According to PBEsol, Ca3Fe2O5I2 (I4/mmm) has a spin polarisation near the Fermi level of -38.97 % and a largest spin moment on one atom of 2.786 μB. According to PBEsol, NbVIr10 (C2/m) (lattice fixed to that of ZrNbIr10) has an elastic Debye temperature of 427.4 K.